Formula  Symmetry  Case  Theory  V/N [Å3/atom]
Ge3Si3N8  Pm  -0.75% biaxial strain parallel to (100)  PBEsol  11.3